Calculated properties

Zn4Be2S2Te3Se (#5)
functional: HSE
remark: doubtful: it includes the strain energy of another functional's geometry
BeZn2SSe2–BeZn2STe2 mixing energy (Imm2 endmembers as reference): 8.773 meV atom⁻¹